{"formula": "ZnAlON", "sg": "Pmc2₁", "xc": "Boltzmann equation in the hybrid HSE06", "fractional contribution of the wave-like channel to κph at T = 300 K (BTE, HSE06 force constants) [%]": 0.62, "highest-to-lowest directional ratio of lattice thermal conductivity κl at 300 K obtained by solving the BTE with HSE06": 1.30, "lattice contribution to the thermal conductivity at 300 K, minimized over direction (Boltzmann equation, HSE06 hybrid functional) [W/m-K]": 23.01, "average fractional linewidth Γ/ω at T = 300 K from the HSE06 phonon BTE [%]": 1.04, "direction-averaged lattice thermal conductivity κ_lat at 300 K from the HSE06 phonon BTE [W/m-K]": 26.60, "isotropically averaged κph for 20 nm grains at 300 K at the HSE06 level [W/m-K]": 6.4}
{"formula": "Na₂InBO₄", "sg": "I4̄", "xc": "r²SCAN", "E_form [eV atom⁻¹]": -2.01}
{"formula": "CeHf₃Zr₄O₁₆", "sg": "I4̄m2", "xc": "HSE", "computed energy gap including spin-orbit interaction [eV]": 3.67}
{"formula": "Sr(N3)F", "sg": "P-6m2", "xc": "PBE0", "average volume per atom [A^3/atom]": 17.1}
{"formula": "Pb₃WN₄(411) slab", "sg": "I4̄3m", "xc": "r²SCAN", "remark": "perhaps lowered by a distortion", "surface energy per unit area [J/m²]": 0.31}
{"formula": "beta-Ge₃N₄", "sg": "P6₃/m", "xc": "r²SCAN, Reuss's bound at 300 K", "r2SCAN Reuss-averaged bulk modulus at 300 K [GPa]": 194.2, "lab value": "bulk modulus = 218 GPa (β)"}
{"formula": "Na₃Au₅S₄", "sg": "R3̄m", "xc": "r²SCAN", "E_form [eV atom⁻¹]": -0.61}
{"formula": "Y₃Ni₄Be₂B₆", "sg": "Pmmm", "xc": "r²SCAN", "E_form [eV atom⁻¹]": -0.52}
{"formula": "NbOF", "sg": "P63mc", "xc": "r²SCAN+rVV10", "E_form [eV atom⁻¹]": -2.63}
{"formula": "BaBi₄Ti₂Sn₂O₁₅(113) slab", "sg": "Cmc2₁", "xc": "r²SCAN", "surface energy per unit area [J/m²]": 0.94}
{"formula": "CaSiTeO₆", "sg": "P312", "xc": "HSE", "E_form [eV atom⁻¹]": -2.17}
{"formula": "MnFe₂GeO₆", "sg": "R3", "xc": "r²SCAN+U", "E_form [eV atom⁻¹]": -1.81}
{"formula": "ZnAl₄P₄S", "sg": "Imm2", "case": "temperature: 300, grain: 20", "xc": "Boltzmann equation in PET-MAD, on a structure that the potential relaxed and DFT didn't", "fractional contribution of the wave-like channel to κph at T = 300 K from the BTE using a machine-learning potential (MLP) [%]": 1.00, "four-phonon scattering fraction for heat-carrying phonons at 300 K (BTE, MLIP) [%]": 9.3, "phonon mean-free-path at a normalised accumulated thermal conductivity of 0.5 at 300 K (Peierls–Boltzmann equation, ML interatomic potential) [nm]": 56.7, "MLIP lattice thermal conductivity in the a direction at 300 K from the phonon BTE [W/m-K]": 19.18, "phononic thermal conductivity κph parallel to the crystallographic b axis at 300 K from the BTE with a machine learning potential (MLP) [W/m-K]": 20.27, "MLIP-based BTE lattice thermal conductivity along c at 300 K [W/m-K]": 8.69}
{"formula": "Zr₂NH₂", "sg": "P3̄m1", "xc": "r²SCAN", "E_form [eV atom⁻¹]": -1.16}
{"formula": "ScNi₂B₂C", "sg": "I4/mmm", "xc": "anisotropic Eliashberg theory in PBEsol", "Tc (aniso. Eliashberg) [K]": 15.8, "lab value": "superconducting temperature = 15.5 K (LuNi2B2C type)"}
{"formula": "Al₂H", "sg": "P4₂/mnm", "xc": "r²SCAN", "ratio of the two largest principal plasma energies (smaller/larger)": 1, "solar absorptance αs (flat surface) [%]": 13, "visible light transmittance of a film 10 nm thick [%]": 8, "Q_LSP (−ε′/ε″) at 633 nm": 1.01, "reflectivity R(λ = 633 nm) [%]": 80, "polarised reflectance contrast ΔR at 633 nm [points]": 7}